Task: estimate the harmonic transition-state theory on rev-vdW-DF2 result for the decomposition of surface-bound CH$_2$CCH$_2$ to surface-bound CH$_2$CCH and hydrogen adatom on Mo(111) (remark: this method missed its lab check on barriers).
Answer: log₁₀ of the forward rate constant k$_f$ (s⁻¹) at 200 °C 11.6, log₁₀ of the forward rate constant k$_f$ (s⁻¹) at 300 °C 11.8, log₁₀ of the forward rate constant k$_f$ (s⁻¹) at 400 °C 11.9, log₁₀(k_−1/s⁻¹), reverse step, per site with θ = 1 for each reacting adsorbate, T = 300 °C 3.7 and log10 γ at 300 °C, γ = reaction probability per gas-surface collision 0.0

Task: estimate the harmonic transition-state theory on optB88-vdW//rev-vdW-DF2 result for the reaction RuO(CH2CHCHCH2)* → RuO* + CH2CHCHCH2* on Ru(0001) (remark: the same calculation in rev-vdW-DF2 missed its lab check on barriers).
Answer: log₁₀ of the forward rate constant k$_f$ (s⁻¹) at 200 °C 5.9, log₁₀ of the forward rate constant k$_f$ (s⁻¹) at 300 °C 7.2, log₁₀ of the forward rate constant k$_f$ (s⁻¹) at 400 °C 8.1 and log₁₀(k_−1/s⁻¹), reverse step, per site with θ = 1 for each reacting adsorbate, T = 300 °C 7.8